First-principles data

1. Al5GaP6 (P31m, No. 157), +0.8% biaxial strain in the (0001) plane: HSE06 computed minimum direct band gap 2.812 eV
2. zinc-blende MgTe: GGA-PBEsol incompressibility 36 GPa